DFT results

Compound; System; Functional; Remark; Result
amorphous InGaZnO4; "O vacancy (charge +1; the missing O was bonded to 3 In and 1 Zn; nearest metals Zn at 1.8 Å, In at 2.0 Å, In at 2.3 Å, In at 2.5 Å and Ga at 3.6 Å)"; HSE06; "not checked against measurements; a learned potential made the glass"; excess energy over the mean of the next higher and next lower charge states (positive means never the ground state) 0.75 eV
fluorite calcium fluoride; point defect P(i); r2SCAN; this charge state isn't settled; d_NN(P–Ca) at q = -3 2.49 Å
α-cristobalite SiO2(101) with 4.9 single silanols per nm²; Al atom (bonded to 4 C) of intact adsorbed Al2Me6, coverage 0.61 per nm²; r2SCAN+rVV10; partly dissociated, with a bond stretched by over 18%; "shortest Al–C bond length 1.96 Å; maximum bond distance r_max(Al–C) 2.36 Å; height h above the top non-H atom of the adsorbate-free slab 2.9 Å"
adsorbed Ta(NH) on ε-TaN(10-11) (N termination); -; r2SCAN+rVV10//rev-vdW-DF2; the same calculation in rev-vdW-DF2 missed its lab check; formation energy with Ta(s), NH3(g) and H2(g) as reference states -0.52 eV
In-Ga-Zn oxide (amorphous, 2:1:1 metal atomic ratio); Zn atom (bonded to 4 O at 1.93 to 1.99 Å), pristine structure from quench run 1; HSE06 on r2SCAN geometries; "such values missed their lab check; a learned potential made the glass"; ⁶⁷Zn quadrupole coupling constant (C_Q) 16.0 MHz
Si–Si oxidation by HO2⁻(aq) in silicon modeled as the Si(SiH3)3-SiH3 cluster; extra explicit H2O: 3, etchant: 1 mol/L, reaction type: multistep oxidation; PBE0-D3(BJ)/SMD//B3LYP-D4; this method missed its lab check; "ΔG of TS1 for Si-O bond formation at 25 °C with respect to the separate reactants 38.4 kJ mol⁻¹; free energy of INT1 (bond still intact) relative to isolated reactants at 25 °C 24.0 kJ mol⁻¹; Gibbs free energy of TS2 (Si–Si bond cleavage) relative to the separated reactants at 25 °C 41.5 kJ mol⁻¹; free-energy change at 25 °C from the separated reactants to the second intermediate (in which the bond is broken and the site left vacant) 20.9 kJ mol⁻¹; Gibbs energy of the third transition state relative to the separated reactants (Si-O forms, O-O breaks and H transfer, 25 °C) 47.3 kJ/mol; product-complex free energy at 25 °C, referenced to the free reactants -450.3 kJ mol⁻¹"
the reaction SiH2F2* → SiH2F* + F* on Co/Si-terminated CoSi(100); -; harmonic transition-state theory on RPBE//rev-vdW-DF2; it probably has a faster way to split; "log10 k_f(200 °C) in s⁻¹ 5.6; log10 k_f(300 °C) in s⁻¹ 6.7; log10 k_f(400 °C) in s⁻¹ 7.5; log₁₀(k_−1/s⁻¹), reverse step, per site with θ = 1 for each reacting adsorbate, T = 300 °C 8.9; log10 γ at 300 °C, γ = reaction probability per gas-surface collision -4.1"
vacant Si site near the boundary between Si4O5N2 and a Si(001) substrate; 8.9 Å into the Si from interface 2, at a site bonded to 4 Si; HSE06; one site in one model; "total spin moment in charge state +1 1 Bohr magnetons; shortest Si-Si distance across the vacancy in charge state +1 3.59 Å; Hirshfeld spin on the main spin-bearing atom, Si, q = +1 0.38 Bohr magnetons"